Calculated properties

TaNb8 [I4/mmm, tetragonal], (100) surface plane, 14.7 Å thick film | r2SCAN+SOC | workfunction: 3.6 eV
Zr4MnRh3 [P4/mmm, tetragonal], Ta_Zr defect (8-fold site), 1 in every 16 substituted | GGA-PBEsol | energy of substitution: 1.1 eV
Cu9ZnGa2 [P4/mmm, tetragonal], neutral v_Cu defect (site 1 of 4), calculated in a cell of 48 atoms | r2SCAN meta-GGA | DOS within ~0.4 eV of EF: 0.276 states/eV per atom
Hf3Zr3GaBi2 [P-62m, hexagonal] | GGA-PBEsol | c33: 149.8 GPa | c44: 67.80 GPa | polycrystalline Poisson's ratio ν (Hill average): 0.289 | longitudinal sound velocity vl (polycrystalline): 4.172 km/s | transverse elastic wave velocity in the polycrystal: 2.273 km/s | Debye temperature (elastic): 270.5 K
Ba2TaS2Se2 [I4/mmm, tetragonal] | GGA-PBEsol | lowest zone-centre optic mode frequency (negative when imaginary): 61.00 cm-1
Ag2Cu2In [R-3m, rhombohedral] | GGA-PBEsol | bulk modulus B0: 102 GPa
CrFe4Rh [F-43m, cubic], Pd_Rh defect, 1 in every 4 substituted | GGA-PBEsol (remark: doubtful) | DOS within ~0.4 eV of EF: 0.927 states/eV per atom | DOS spin polarization near EF: 4.83 % | total spin magnetic moment of the cell: 22.09 μ_B | highest spin moment of any atom: 2.218 μ_B
Ag3Cu [P4/mmm], neutral Cu vacancy, 32-atom cell, Cu-rich | GGA-PBEsol | E_form: 0.7 eV
Ba4PBiO [I4mm], (100) surface, 10.2 Å film | r2SCAN meta-GGA | conduction band minimum below the vacuum level: 1.4 eV
Sc2Co2Si [Immm] | r2SCAN meta-GGA | atomic volume: 15 Å3/atom
Zr3O [P6322, hexagonal], Pb_Zr defect, 1 in every 18 substituted | BEEF-vdW | DOS within ~0.4 eV of EF: 0.702 states/eV per atom
Cs2Cd2SnTe4 [C2/m, monoclinic], (010) surface plane, 9.3 Å thick film | r2SCAN+SOC (remark: doubtful: it includes the strain energy of another functional's geometry) | surface energy σ: 0.2 J m⁻²